DFT results

We ran rev-vdW-DF2 on monoclinic Ge4Se3Te [Pm] (+0.8% uniaxial strain along [010]) and found that its mean atomic volume is 24.8 A^3/atom.